We ran DFT (LDA) on Ga3Al2As4Sb in Imm2 (remark: doubtful: it includes the strain energy of another functional's geometry) and found that its formation energy is -0.30 eV per atom.
We ran DFT (LDA) on CdGaAlSSe3 in P1 (remark: doubtful: it includes the strain energy of another functional's geometry) and found that its formation energy is -0.71 eV per atom.